Within CCSD(T)//ωB97X-D3(BJ), the gas-phase ion-pair formation e⁻ + WCl2 → WCl⁺ + Cl⁻ + e⁻ (remark: not checked against measurements; a ground state's spin is unsure) is found to have a thermochemical threshold at 0 K of 8.87 eV. the gas-phase dissociative ionization e⁻ + c-Si6H12 → H11Si6 (SMILES [SiH]1[SiH2][SiH2][SiH2][SiH2][SiH2]1) + H⁺ + 2 e⁻ (parent molecule: cyclohexasilane) was studied in ωB97M-V//ωB97X-D3(BJ) (remark: not checked against measurements), where its thermochemical threshold at 0 K equals 17.09 eV. ZrF4⁻ formation by DEA to ZrF4·THF with loss of THF in the gas phase (thf: tetrahydrofuran) was studied in PBE0-D3(BJ)//ωB97X-D3(BJ) (remark: not checked against measurements), where its thermochemical threshold at 0 K equals 0.36 eV. Within PBE0-D3(BJ)//ωB97X-D3(BJ), the gas-phase DEA reaction WCl2(NH2) + e⁻ → WCl(NH2) + Cl⁻ (remark: not checked against measurements; a ground state's spin is unsure) is found to have a thermochemical threshold at 0 K of 1.09 eV.